{"formula": "AsCdPSi", "sg": "Cc", "xc": "r2SCAN+rVV10", "theoretical density [g cm⁻³]": 4.59, "energy relative to competing phases [meV per atom]": 3, "atomization energy per atom [eV atom⁻¹]": 3.42}
{"formula": "GeIn2N4Zn", "sg": "I-42m", "xc": "DFT-r2SCAN", "theoretical density [g cm⁻³]": 6.57, "energy relative to competing phases [meV per atom]": 47, "atomization energy per atom [eV atom⁻¹]": 3.83}
{"formula": "Ba3Mg4Sn4 intermetallic", "sg": "Immm", "xc": "DFT-r2SCAN", "theoretical density [g cm⁻³]": 4.84, "energy relative to competing phases [meV per atom]": 25, "atomization energy per atom [eV atom⁻¹]": 2.97, "electronic density of states at the Fermi level N(E_F) [per eV per atom]": 0.11}
{"formula": "DyMnFe intermetallic", "sg": "Imma", "xc": "DFT-r2SCAN", "theoretical density [g cm⁻³]": 8.48, "electronic density of states at the Fermi level N(E_F) [per eV per atom]": 1.21}
{"formula": "Y4NCl5", "sg": "C2/m", "xc": "vdW-DF3-opt2", "theoretical density [g cm⁻³]": 4.15, "energy relative to competing phases [meV per atom]": 27, "electronic density of states at the Fermi level N(E_F) [per eV per atom]": 0.06}
{"formula": "Mn6RuRh", "sg": "P4/mmm", "xc": "DFT-r2SCAN", "theoretical density [g cm⁻³]": 7.92, "energy relative to competing phases [meV per atom]": 6, "atomization energy per atom [eV atom⁻¹]": 4.12, "electronic density of states at the Fermi level N(E_F) [per eV per atom]": 0.44}
{"formula": "bismuth scandium selenide (BiScSe)", "sg": "P4/nmm", "xc": "DFT-r2SCAN", "theoretical density [g cm⁻³]": 7.19, "energy relative to competing phases [meV per atom]": 123, "atomization energy per atom [eV atom⁻¹]": 4.11, "electronic density of states at the Fermi level N(E_F) [per eV per atom]": 0.47}
{"formula": "CdPo", "sg": "F-43m", "xc": "DFT-r2SCAN", "theoretical density [g cm⁻³]": 6.93, "energy relative to competing phases [meV per atom]": -220, "atomization energy per atom [eV atom⁻¹]": 1.99, "electronic density of states at the Fermi level N(E_F) [per eV per atom]": 0.00, "observed": "density 7.2 g/cm³ (sphalerite)"}
{"formula": "Sc5Pt2Sb", "sg": "I4/mcm", "xc": "DFT-r2SCAN", "theoretical density [g cm⁻³]": 7.25, "energy relative to competing phases [meV per atom]": 24, "atomization energy per atom [eV atom⁻¹]": 5.29, "electronic density of states at the Fermi level N(E_F) [per eV per atom]": 0.73}
{"formula": "sodium niobium fluoride (Na2NbF7)", "sg": "C2/c", "xc": "DFT-r2SCAN", "theoretical density [g cm⁻³]": 3.47, "energy relative to competing phases [meV per atom]": 4, "atomization energy per atom [eV atom⁻¹]": 4.77}
{"formula": "cobalt tantalum sulfide (CoTa3S6)", "sg": "P6322", "xc": "r2SCAN+rVV10", "theoretical density [g cm⁻³]": 7.73, "energy relative to competing phases [meV per atom]": -17, "atomization energy per atom [eV atom⁻¹]": 6.03, "electronic density of states at the Fermi level N(E_F) [per eV per atom]": 0.32}
{"formula": "half-Heusler PtSnTi", "xc": "DFT-r2SCAN", "theoretical density [g cm⁻³]": 10.14, "energy relative to competing phases [meV per atom]": -259, "atomization energy per atom [eV atom⁻¹]": 5.48}
{"formula": "Mg5Pb2 intermetallic", "sg": "Ibam", "xc": "DFT-r2SCAN", "theoretical density [g cm⁻³]": 5.26, "energy relative to competing phases [meV per atom]": 71, "atomization energy per atom [eV atom⁻¹]": 2.10, "electronic density of states at the Fermi level N(E_F) [per eV per atom]": 0.34}
{"formula": "copper telluride (Cu2Te)", "sg": "C2/m", "xc": "r2SCAN+rVV10", "theoretical density [g cm⁻³]": 7.53, "energy relative to competing phases [meV per atom]": 12, "atomization energy per atom [eV atom⁻¹]": 3.64, "electronic density of states at the Fermi level N(E_F) [per eV per atom]": 0.23, "observed": "Cu2Te (hexagonal, P6/mmm): density 7.27 g/cm³; Cu2Te (phase not stated): cohesive energy 3.18 eV per atom (heats of formation)"}
{"formula": "stannite Cu2FeS4Sn", "xc": "DFT-r2SCAN", "theoretical density [g cm⁻³]": 4.53, "energy relative to competing phases [meV per atom]": 21, "atomization energy per atom [eV atom⁻¹]": 3.92, "observed": "density 4.49 g/cm³ (stannite, calculated from X-ray cell)"}
{"formula": "yttrium cobalt oxide (Y3CoO6)", "sg": "R-3", "xc": "DFT-r2SCAN", "theoretical density [g cm⁻³]": 5.40, "energy relative to competing phases [meV per atom]": 66, "atomization energy per atom [eV atom⁻¹]": 6.59}
{"formula": "CaPd2Au4 intermetallic", "sg": "I4/mmm", "xc": "DFT-r2SCAN", "theoretical density [g cm⁻³]": 13.33, "energy relative to competing phases [meV per atom]": -12, "atomization energy per atom [eV atom⁻¹]": 3.88, "electronic density of states at the Fermi level N(E_F) [per eV per atom]": 0.33}
{"formula": "LiLuSTe", "sg": "P3m1", "xc": "r2SCAN+rVV10", "theoretical density [g cm⁻³]": 5.63, "energy relative to competing phases [meV per atom]": 54, "atomization energy per atom [eV atom⁻¹]": 4.68}
{"formula": "copper antimonide (Cu2Sb)", "sg": "P4/nmm", "xc": "r2SCAN+rVV10", "theoretical density [g cm⁻³]": 8.66, "atomization energy per atom [eV atom⁻¹]": 3.66, "electronic density of states at the Fermi level N(E_F) [per eV per atom]": 0.264, "observed": "density 8.42 g/cm³ (cuprostibite, calculated from cell, natural mineral, X-ray)"}
{"formula": "ScPd2 intermetallic", "sg": "Fddd", "xc": "DFT-r2SCAN", "theoretical density [g cm⁻³]": 8.61, "energy relative to competing phases [meV per atom]": 53, "atomization energy per atom [eV atom⁻¹]": 4.93, "electronic density of states at the Fermi level N(E_F) [per eV per atom]": 0.43}
{"formula": "zirconium tantalum carbide (Zr2Ta2C3)", "sg": "C2/m", "xc": "DFT-r2SCAN", "theoretical density [g cm⁻³]": 10.09, "energy relative to competing phases [meV per atom]": 7, "atomization energy per atom [eV atom⁻¹]": 8.03, "electronic density of states at the Fermi level N(E_F) [per eV per atom]": 0.29}
{"formula": "B2BeC2", "sg": "Pmmn", "xc": "DFT-r2SCAN", "theoretical density [g cm⁻³]": 2.33, "energy relative to competing phases [meV per atom]": 12, "atomization energy per atom [eV atom⁻¹]": 6.43}
{"formula": "ordered BeTe0.75Se0.25", "sg": "P-4m2", "xc": "r2SCAN+rVV10", "theoretical density [g cm⁻³]": 4.92, "energy relative to competing phases [meV per atom]": 28, "atomization energy per atom [eV atom⁻¹]": 3.77}
{"formula": "bismuth titanium oxide (BiTi2O2)", "sg": "I4/mmm", "xc": "DFT-r2SCAN", "theoretical density [g cm⁻³]": 7.57, "energy relative to competing phases [meV per atom]": 185, "atomization energy per atom [eV atom⁻¹]": 5.53, "electronic density of states at the Fermi level N(E_F) [per eV per atom]": 0.37}